We ran r2SCAN meta-GGA on SrAg6P2 in P4/mmm and found that its plasma frequency ωp is 4.16 eV, its square root of the mean-square Fermi velocity is 6.22 ×10⁵ m/s, its product of electrical resistivity ρ and carrier mean free path λ is 18.7 ×10⁻¹⁶ Ω m², its plasma frequency along the direction where it is lowest is 3.68 eV, its maximum plasma frequency is 4.98 eV and its ρλ product along the best axis is 13.5 ×10⁻¹⁶ Ω m².
We ran r2SCAN + SOC on C17H18OS2 in Iba2 and found that its spin-splitting energy ΔE (VB) is 0.00 meV and its CB spin splitting is 0.00 meV.
When rhombohedral ordered PtGa0.75Al0.25 in No. 146 is calculated with r2SCAN meta-GGA, the average Bader charge of Pt is -1.14 e, the average Bader charge of Ga is 0.81 e and the average Bader charge of Al is 2.15 e.
When Ca2Cu5Zn4 in Fmmm is calculated with r2SCAN meta-GGA, the E_f is -0.2 eV per atom.
We ran r2SCAN+rVV10 on monoclinic Tl2NaKI4 in No. 10 and found that its energy separation between the two highest valence bands is 0.42 eV.
We ran r2SCAN meta-GGA on Sr2Ca in Cm and found that its average QTAIM atomic volume of Sr is 43.6 Å³ and its average QTAIM atomic volume of Ca is 66.9 Å³.
When Rh3In2Sb in Cmcm is calculated with r2SCAN meta-GGA, the average Bader charge of Rh is -0.63 e, the average Bader charge of In is 0.66 e and the average Bader charge of Sb is 0.56 e.
When orthorhombic BiLaGeO5 in No. 61 is calculated with r2SCAN shifted to the HSE06 gap, the threshold energy for direct absorption of 1 per micrometer is 5.07 eV, the calculated E_onset − Eg is 0.23 eV, the threshold energy for direct absorption of 10 per micrometer is 5.28 eV, the α_dir(589 nm) is 0.00 per μm and the ideal solar cell efficiency η (thickness L = 0.5 μm, direct absorption) is 0.0 %.
When monoclinic Zr5ScP6 in No. 12 is calculated with r2SCAN meta-GGA, the density of states at the Fermi energy is 0.41 per eV per atom.
When monoclinic YS2H2Cl in No. 11 is calculated with r2SCAN meta-GGA, the r²SCAN energy gap without spin-orbit interaction is 2.61 eV.
We ran r2SCAN+rVV10 on hexagonal GdHI2 in No. 194 and found that its average volume per atom is 27 Å³ per atom.
We ran r2SCAN meta-GGA on rhombohedral K2PtI6O18 in No. 148 and found that its number of electrons in occupied 3p states per K atom is 6.0, its normalized first moment of the occupied K 3p projected density of states about the VBM is -11.07 eV, its number of electrons in occupied 5d states per Pt atom is 7.6, its normalized first moment of the occupied Pt 5d projected density of states about the VBM is -3.32 eV, its number of electrons in occupied 5p states per I atom is 2.2 and its normalized first moment of the occupied I 5p projected density of states about the VBM is -5.26 eV.
When monoclinic CsPN2 in No. 15 is calculated with r2SCAN shifted to the HSE06 gap, the threshold energy for direct absorption of 1 per micrometer is 5.23 eV, the calculated E_onset − Eg is 0.52 eV, the threshold energy for direct absorption of 10 per micrometer is 6.49 eV, the α_dir(589 nm) is 0.00 per μm and the ideal solar cell efficiency η (thickness L = 0.5 μm, direct absorption) is 0.0 %.
When Y6Co2In in Immm is calculated with r2SCAN meta-GGA, the plasma frequency ωp is 1.53 eV, the square root of the mean-square Fermi velocity is 1.84 ×10⁵ m/s, the product of electrical resistivity ρ and carrier mean free path λ is 42.0 ×10⁻¹⁶ Ω m², the plasma frequency along the direction where it is lowest is 1.28 eV, the maximum plasma frequency is 1.74 eV and the ρλ product along the best axis is 34.3 ×10⁻¹⁶ Ω m².
We ran r2SCAN meta-GGA on orthorhombic ZnNb3N in No. 63 and found that its shear modulus of elasticity is 99.1 GPa, its elastic modulus is 257 GPa, its Poisson's ratio is 0.30, its ρ is 8.24 g cm⁻³, its bulk modulus under hydrostatic loading is 212 GPa and its Ranganathan–Ostoja-Starzewski anisotropy index is 0.67.
We ran HSE06 hybrid DFT on monoclinic Nb3I7Br in No. 8 and found that its calculated electronic band gap is 0.9 eV.
When tetragonal Ga2YSi in No. 123 is calculated with r2SCAN meta-GGA, the smallest gallium–gallium separation d_min is 2.94 angstrom and the minimum Y–Si interatomic distance is 2.94 angstrom.
When orthorhombic Ir2CoMo in No. 38 is calculated with r2SCAN meta-GGA, the elastic stiffness constant C11 is 551 GPa, the elastic stiffness constant C12 is 194 GPa, the elastic stiffness constant C13 is 173 GPa, the elastic stiffness constant C22 is 542 GPa, the elastic stiffness constant C23 is 198 GPa and the elastic stiffness constant C33 is 540 GPa.
We ran r2SCAN meta-GGA on hexagonal Al3Y5 in No. 193 and found that its (ρλ)_max (worst transport axis) is 40.3 ×10⁻¹⁶ Ω m² and its spin polarization P of the electric current is -8 %.
When RbMgCoCl5 in C2/c is calculated with r2SCAN+U+rVV10, the average volume per atom is 26 Å³ per atom.
We ran r2SCAN meta-GGA on monoclinic Pt2Sr3P4 in No. 12 and found that its ε2 at 3 eV excluding the intraband (Drude) term is 8.9 and its ε2 at 5 eV excluding the intraband (Drude) term is 5.7.
When NaCa3SbO6 in R-3c is calculated with r2SCAN meta-GGA, the basal-plane hole effective mass is 3.0 mₑ and the effective hole mass along the crystallographic c axis is 4.7 mₑ.
We ran r2SCAN meta-GGA on tetragonal Pt2DySi2 in No. 139 and found that its smallest silicon–silicon separation d_min is 2.32 angstrom, its minimum Pt–Si interatomic distance is 2.45 angstrom and its minimum Dy–Si interatomic distance is 3.16 angstrom.
When cubic Ga6MnTb2 in No. 225 is calculated with r2SCAN meta-GGA, the wavelength of the reflectance dip is 420 nm and the R at the reflectance dip is 52 %.